Computed values

Task: estimate the HSE06 result for the Ag5Al3(11-20) surface [R3m, No. 160] (4.4 Å thin film).
Answer: computed band gap 0.00 eV

Q: What does r2SCAN give for an In dopant on a Sn site (next to 5 S and 1 Te) in ordered SnS1.5Se0.25Te0.25 [Cm, No. 8] (sublattice concentration 1/8)?
A: The net spin moment of the cell is 1 μB and the largest spin moment on one atom is 0.410 μB.

Task: estimate the optB88-vdW result for a neutral As-site vacancy in InGa2N2As [P3m1, No. 156] (simulation box of 24 atoms).
Answer: density of states within about 0.4 eV of the Fermi level 0.217 states/eV per atom

Q: What does PBEsol give for a neutral In vacancy in Y3Rh2AgIn3 [P31m] (27-atom cell)?
A: The density of states within about 0.4 eV of the Fermi level is 0.605 states/eV per atom.

Q: What does LDA give for ordered In0.75Al0.25P [R-3m, No. 166]?
A: The density of states within about 0.4 eV of the Fermi level is 0.450 states/eV per atom.

Task: estimate the HSE06 result for the TlF3(010) surface [Pnma, No. 62] (10.6 Å thin film).
Answer: ionization potential 11.08 eV

Task: estimate the SevenNet-l3i5 (machine-learned potential) result for Ba3Be3AsP2H3 [R3].
Answer: bulk modulus 64 GPa

Q: What does r2SCAN give for a Hg dopant on an Al site (site 1 of 2) in Ga3Al2BAs6 [P1, No. 1] (sublattice concentration 1/4)?
A: The lattice constant a is 3.902 Å, the lattice constant b is 6.798 Å, the lattice constant c is 10.46 Å, the mean distance from the doped site to its 4 nearest neighbours is 2.589 Å and the change in volume per atom is 1.403 %.

Q: What does r2SCAN give for Hf2Zr3C2N3 [I4/mmm, No. 139]?
A: The formation energy is -1.66 eV per atom.

Task: estimate the rev-vdW-DF2 result for the Hf3TaNb2C6(010) surface [C2/m, No. 12] (4.8 Å thin film).
Answer: computed band gap 0.00 eV

Task: estimate the r2SCAN result for the ordered Cd0.8Hg0.2Se(11-20) surface [R3m, No. 160] (4.3 Å thin film).
Answer: surface energy 0.27 J/m²

Q: What does rev-vdW-DF2 give for HfZr3V2N6 [P-1]?
A: The density of states within about 0.4 eV of the Fermi level is 0.478 states/eV per atom.

Task: estimate the SOGGA11 result for a Pb dopant on a Bi site in Y3Sc3RuBi2 [P31m, No. 157] (sublattice concentration 1/6) (remark: doubtful: it includes the strain energy of another functional's geometry).
Answer: substitution energy 0.57 eV

Q: What does LDA give for a neutral Y interstitial in YHBrI [R3m, No. 160] (simulation box of 28 atoms)?
A: The computed widest gap near the Fermi level is 2.547 eV and the computed gap between filled and empty levels is 0.000 eV.

Task: estimate the r2SCAN result for Sr3SeTe2 [P-3m1, No. 164].
Answer: volume 35.3 Å³ per atom

Q: What does PET-OMat-S (machine-learned potential) give for the CoPdNi(100) surface [C2/m, No. 12] (21.3 Å thin film)?
A: The surface energy is 1.75 J/m².

Q: What does HSE06+D3 give for ordered In0.75Ga0.25Te0.125Se0.875 [Cm, No. 8]?
A: The volume is 29.7 Å³ per atom.

Task: estimate the r2SCAN result for a neutral Zr-site vacancy (site 3 of 3) in ZrTaC2 [P3m1, No. 156] (simulation box of 36 atoms).
Answer: density of states within about 0.4 eV of the Fermi level 0.241 states/eV per atom

Task: estimate the PBEsol result for SrRuZnP [P4/nmm] (remark: without LO-TO splitting).
Answer: highest zone-center phonon frequency 379 cm⁻¹

Task: estimate the SOGGA result for a neutral Pb-site vacancy in a sheet of BaPbI (simulation box of 24 atoms) (remark: doubtful).
Answer: work function 4.77 eV

Q: What does r2SCAN give for the HfPt3Pd4(010) surface [Immm, No. 71] (4.0 Å thin film) (remark: doubtful)?
A: The density of states within about 0.2 eV of the Fermi level is 0.794 states/eV per atom.

Q: What does r2SCAN give for the Zr5CN4(010) surface [Immm, No. 71] (9.1 Å thin film)?
A: The density of states within about 0.2 eV of the Fermi level is 0.305 states/eV per atom.

Q: What does SevenNet-l3i5 (machine-learned potential) give for IrAg2Zn6 [C2/m, No. 12]?
A: The volume is 15.2 Å³ per atom.

Task: estimate the HSE06 result for ZnAl2SnN4 [Pm, No. 6].
Answer: computed widest gap near the Fermi level 2.171 eV and computed gap between filled and empty levels 2.171 eV